First-principles data

RbCuB2F8 in R-3, #148 | r²SCAN | d_NN(B–F) 1.40 angstrom | d_NN(Cu–F) 2.26 angstrom | d_NN(Rb–F) 2.92 angstrom
Ce3ZrO7 in Cmcm | r2SCAN+U | d_NN(Zr–O) 2.10 angstrom | d_NN(Ce–O) 2.27 angstrom
Sr2RhIr in Cm | r2SCAN+rVV10 | d_NN(Rh–Ir) 2.45 angstrom | d_NN(Sr–Ir) 3.18 angstrom | d_NN(Sr–Rh) 3.18 angstrom
In2CuSe3I in Cm, #8 | r2SCAN+rVV10 | d_NN(Cu–Se) 2.38 angstrom | d_NN(In–Se) 2.58 angstrom | d_NN(Cu–I) 2.65 angstrom
Cm4VO4Se4 in C2/m, #12 | r²SCAN | d_NN(V–O) 1.83 angstrom | nearest-neighbour distance d(Cm–O) 2.30 angstrom | d_NN(V–Se) 2.63 angstrom | nearest-neighbour distance d(Cm–Se) 3.02 angstrom
SnZr2Tl2Se6 in C2/m, #12 | r2SCAN+rVV10 | d_NN(Zr–Se) 2.70 angstrom | d_NN(Sn–Se) 2.92 angstrom | d_NN(Tl–Se) 3.20 angstrom
CaNiZn4 in Pmma | r²SCAN | d_NN(Ni–Zn) 2.33 angstrom | d_NN(Ca–Ni) 2.76 angstrom
Nd2LiSi2 in P4/mbm, #127 | r²SCAN | shortest Si–Si distance 2.40 angstrom | d_NN(Li–Si) 3.02 angstrom | d_NN(Nd–Si) 3.05 angstrom
Au3Sm3Sb4 in I-43d, #220 | r2SCAN+rVV10 | d_NN(Au–Sb) 2.80 angstrom | d_NN(Sm–Au) 3.05 angstrom
TiRb3F8 in Cmcm, #63 | r²SCAN | d_NN(Ti–F) 1.87 angstrom | shortest F–F distance 1.93 angstrom | d_NN(Rb–F) 2.68 angstrom
Y8PTe4S3 in R-3m, #166 | r2SCAN+rVV10 | d_NN(Y–P) 2.74 angstrom | d_NN(Y–S) 2.75 angstrom | d_NN(Y–Te) 3.11 angstrom
NpCa2O5 in C2/c, #15 | r2SCAN+U | d_NN(Np–O) 1.99 angstrom | d_NN(Ca–O) 2.26 angstrom
C20H14Cl2 in P21/c, #14 | r2SCAN+rVV10 | d_NN(C–H) 1.08 angstrom | shortest C–C distance 1.37 angstrom | d_NN(C–Cl) 1.74 angstrom
Zn2Au2AgSc in P-3m1, #164 | r²SCAN | d_NN(Au–Zn) 2.59 angstrom | d_NN(Ag–Zn) 2.88 angstrom | d_NN(Sc–Au) 2.95 angstrom
Ca3NaSbO6 in R-3c, #167 | r²SCAN | d_NN(Sb–O) 1.99 angstrom | d_NN(Ca–O) 2.35 angstrom | d_NN(Na–O) 2.35 angstrom
SnInMg2La in I4mm, #107 | r²SCAN | d_NN(In–Sn) 2.79 angstrom | d_NN(Mg–In) 2.86 angstrom | d_NN(La–Sn) 3.51 angstrom
Mg23La6 in Fm-3m, #225 | r²SCAN | shortest Mg–Mg distance 2.98 angstrom | d_NN(La–Mg) 3.57 angstrom
GaNi4Pu2Si3 in P-4m2, #115 | r²SCAN | d_NN(Ni–Si) 2.29 angstrom | d_NN(Ni–Ga) 2.36 angstrom | d_NN(Pu–Si) 3.04 angstrom
Ir3Rb2S6 in C2/m, #12 | r²SCAN | d_NN(Ir–S) 2.39 angstrom | d_NN(Rb–S) 3.27 angstrom
AgRuLa2C in P4/mmm, #123 | r²SCAN | d_NN(Ru–C) 1.95 angstrom | d_NN(La–C) 2.68 angstrom | d_NN(La–Ag) 3.31 angstrom
EuCs2Cl5 in Pnma, #62 | r2SCAN+rVV10 | d_NN(Eu–Cl) 2.63 angstrom | d_NN(Cs–Cl) 3.43 angstrom
IrCoV2 in P4/mmm, #123 | r²SCAN | d_NN(V–Co) 2.60 angstrom | d_NN(V–Ir) 2.60 angstrom
CH3CoNa3O7P2 in P21/m, #11 | r2SCAN+rVV10 | d_NN(H–O) 0.96 angstrom | d_NN(H–C) 1.09 angstrom | d_NN(P–O) 1.53 angstrom | d_NN(Co–O) 2.00 angstrom | d_NN(Na–O) 2.22 angstrom
GaBaSbO5 in C2/c, #15 | r²SCAN | d_NN(Ga–O) 1.85 angstrom | d_NN(Sb–O) 1.95 angstrom | d_NN(Ba–O) 2.61 angstrom
Gd(NO3)3·6H2O in P-1, #2 | r2SCAN+rVV10 | d_NN(H–O) 0.97 angstrom | d_NN(N–O) 1.22 angstrom | d_NN(Gd–O) 2.34 angstrom
Sn2Mg in R-3m, #166 | r²SCAN | shortest Sn–Sn distance 3.01 angstrom | d_NN(Mg–Sn) 3.06 angstrom
Ba3Sb2F in Cmcm, #63 | r2SCAN+rVV10 | d_NN(Ba–F) 2.59 angstrom | d_NN(Ba–Sb) 3.51 angstrom
BiInMg3 in P-1, #2 | r2SCAN+rVV10 | d_NN(Mg–Bi) 3.00 angstrom | d_NN(Mg–In) 3.04 angstrom
Zn4RuMg in Immm, #71 | r²SCAN | shortest Zn–Zn distance 2.45 angstrom | d_NN(Mg–Ru) 2.71 angstrom
Pt2Ru3Ta3 in Pmmm, #47 | r²SCAN | d_NN(Ta–Ru) 2.65 angstrom | d_NN(Ru–Pt) 2.77 angstrom
Ce3Na5Se8 in R-3m, #166 | r2SCAN+rVV10 | d_NN(Ce–Se) 2.87 angstrom | d_NN(Na–Se) 2.97 angstrom
C10H4Cl8N2Zn in P42nm, #102 | r2SCAN+rVV10 | d_NN(C–H) 1.08 angstrom | d_NN(C–N) 1.34 angstrom | shortest C–C distance 1.39 angstrom | d_NN(C–Cl) 1.70 angstrom | d_NN(Zn–N) 2.06 angstrom | d_NN(Zn–Cl) 2.20 angstrom